Simulation summary

monoclinic Ru4Al9In3 (P2/m, No. 10)
functional: DFT-r2SCAN
average distance d_avg from In to the 2 nearest atoms: 2.607 angstrom
average distance d_avg from Al to the 2 nearest atoms: 2.508 angstrom